DFT results

We ran r²SCAN+rVV10 on LiCuIn2Te4 (space group I-4) and found that its magnetic moment is 0.00 μB/atom.